Computed values

[rSCAN] trigonal CCrTaW [P3m1] (remark: doubtful: it includes the strain energy of another functional's geometry): relative energy vs. the P-3m1 ordering with 0% heteroatomic pairs = -6.149 meV/atom